Calculated properties

Compound  System  Method  Remark  net growth per cycle (GPC) of Cu at 300 °C [atoms/nm²]  net growth per cycle (GPC) of Cu at 400 °C [atoms/nm²]
thermal ALD of Cu on Cu(111) from Cu(hfac)2, then chd  doses: 10 Pa for 2 s then 100 Pa for 10 s, with 5 s purges, chd: 1,3-cyclohexadiene, hfac: hexafluoroacetylacetonate  a mean-field microkinetic model on optB88-vdW//rev-vdW-DF2 (worse than guessing on published processes)  this model missed its lab check; the precursor already loosens a ligand as it lands; the model has no sink for the precursor's carbon, so any that stays limits growth; no growth of Cu, with solid C favoured; that may be false, as this functional puts deposition too far uphill  0.00  0.00